Calculated properties

formula, case, theory, remark, initial-state In 1s core-level binding energy shift relative to the In average in the defect-free film [eV], defect-induced initial-state shift in the In 1s binding energy of the same atom [eV]
low-density amorphous InGaZnO4 (4.75 g/cm³), "In atom (bonded to 5 O; 2.51 Å from the defect) at interstitial H (charge -1; as a hydroxyl; nearest metals Ga at 2.4 Å, In at 2.5 Å, Zn at 2.7 Å, In at 2.9 Å and In at 3.0 Å)", r²SCAN, "not checked against measurements; a learned potential made the glass; metals trap two of the electrons, and in HSE06 such forms are almost never as stable as charge +1; without the cell's charged background, about 0.2 eV higher per unit of positive charge; with the core hole its sign may differ", -0.21, 0.14